## Ga3AlPSb3 (#156), (11-20) surface plane, 10.5 Å thick film
BEEF-vdW results
ionization potential: 4.98 eV

## TiSnSe4 (#13), Te dopant on a Se site (next to 2 Sn and 1 Ti), 12.5% Te doping
r2SCAN+D3(BJ) results
a: 6.189 Å
b-axis lattice constant: 7.603 Å
unit cell dimension c: 6.442 Å
mean dopant–neighbour distance over the 3 closest atoms: 2.873 Å
change in average atomic volume: 3.184 %

## PtCu3 (#221), Er dopant on a Pt site, site fraction 1/8
BEEF-vdW results
remark: doubtful: it includes the strain energy of another functional's geometry
substitution energy: 0.78 eV

## Mg3Au2Ag2 (#166), (0001) surface plane, 20.1 Å thick film
r2SCAN+SOC results
remark: doubtful: it includes the strain energy of another functional's geometry
surface energy per unit area: 0.97 J/m²

## CaNiPN (#129), (100) surface plane, 10.9 Å thick film
HSEsol results
remark: doubtful: it includes the strain energy of another functional's geometry
surface energy per unit area: 1.38 J/m²

## Cr3Co, (001)-oriented slab, approx. thickness: 8 Å, orientation: {110} (parent cubic basis), substitution: Ni for outermost Co
r2SCAN meta-GGA results
remark: doubtful
net magnetic moment μ: 0.84 μB/atom

## SrAuAs (#109), (110) surface plane, 12.4 Å thick film
r2SCAN meta-GGA results
electron affinity (EA): 3.36 eV

## SnPtS2Te2 (#44), (110) surface plane, 10.8 Å thick film
r2SCAN meta-GGA results
ionization potential: 5.25 eV

## Hg2ZnO3 (#36), (100) surface plane, 5.3 Å thick film
DFT (PBEsol) results
ionization potential: 5.37 eV

## ZnInNO (#26), (010) surface plane, 5.8 Å thick film
r2SCAN meta-GGA results
remark: doubtful: the cells may differ in a second way, such as a distortion that only some of them made, so their differences needn't come from the stated change
ionization potential: 5.42 eV

## PdPtGe (#186), (10-10) surface plane, 10.6 Å thick film
r2SCAN+SOC results
density of states within about 0.2 eV of the Fermi energy: 0.465 states/eV per atom

## Mg6AuZn (#139), (100) surface plane, 9.1 Å thick film
MACE-MPA-0 (machine-learned potential) results
surface energy per unit area: 0.68 J/m²

## Ti2Ag5 (#139)
DFT (PBEsol) results
cell volume per atom: 16.6 A^3/atom

## NbWS2Se2 (#12), two-dimensional crystal, 1 monolayer
r2SCAN+SOC results
remark: doubtful
work function: 5.75 eV

## MnNi6Sb (#187), Pt dopant on a Ni site (site 2 of 2), site fraction 1/18
HSE06 hybrid DFT results
remark: not the ground state; doubtful: it includes the strain energy of another functional's geometry
substitution energy: -0.56 eV

## Sn2Te3 (#166), neutral H at an interstitial site, 35-atom host supercell, Sn-rich regime
r2SCAN+rVV10 results
E_form: 0.73 eV

## Zr6AlAs2 (#189)
DFT (PBEsol) results
B_0: 127 GPa

## Zr2PdSi2 (#127), neutral Si self-interstitial, 40-atom supercell, referenced to the pure elements
DFT-LDA results
remark: doubtful: it includes the strain energy of another functional's geometry
E_form: 0.38 eV

## HfTa2Nb2, (0001) film, about 10 Å thick (on the ordered crystal's own axes)
HSE06 hybrid DFT results
calculated E_gap: 0.00 eV

## FeIrPt6 (#139), (100) surface plane, 5.8 Å thick film
DFT (PBEsol) results
mean nearest-neighbour distance: 2.654 Å
film thickness t from the outermost nuclear positions: 3.804 Å
minimum interatomic distance: 2.607 Å

## Rh3Co7 (Amm2), (110) surface, 5.8 Å film
DFT (PBEsol) results
surface energy per unit area: 2.68 J/m²

## LaPdCuGa (#160), (11-20) surface plane, 8.7 Å thick film
HSE12s results
density of states within about 0.2 eV of the Fermi energy: 0.592 states/eV per atom

## ZnAlAsSe (R3m), (11-20) surface, 4.0 Å film
r2SCAN meta-GGA results
ionization potential: 6.04 eV

## CsTlBr2 (#166), Te dopant on a Br site, site fraction 1/14
DFT-LDA results
total spin magnetic moment of the cell: 0.997 μB
highest spin moment of any atom: 0.315 μB

## Ta2Pd (#69), (001) surface plane, 12.8 Å thick film
HSE06 hybrid DFT results
density of states within about 0.2 eV of the Fermi energy: 0.814 states/eV per atom

## K2TlBr3 (#71), (100) surface plane, 9.3 Å thick film
HSE06 hybrid DFT results
surface energy per unit area: 0.18 J/m²

## Zr4CoPt (#97)
DFT-LDA results
density of states within about 0.2 eV of the Fermi energy: 1.331 states/eV per atom

## LaHCl2 (R3m), neutral Cu interstitial, 28-atom cell
rVV10 results
total spin magnetic moment of the cell: 1 μB
highest spin moment of any atom: 0.083 μB

## Sc2Pd2Sn (P4/mbm), (100) surface, 7.5 Å film
MS1 results
remark: doubtful: it includes the strain energy of another functional's geometry
surface energy per unit area: 1.48 J/m²

## Heusler NbRu2Al, Pb dopant on a Nb site, site fraction 1/8
r2SCAN+SOC results
substitution energy: 3.10 eV

## Mn2Fe3Pd (#12), (010) surface plane, 5.3 Å thick film
HSE06 hybrid DFT results
net magnetic moment μ: 2.99 μB/atom

## MgCu2SiSe4 (#31), O dopant on a Se site (site 3 of 3), site fraction 1/16
r2SCAN meta-GGA results
a: 7.832 Å
b-axis lattice constant: 6.824 Å
unit cell dimension c: 6.429 Å
mean dopant–neighbour distance over the 4 closest atoms: 2.246 Å
change in average atomic volume: -2.253 %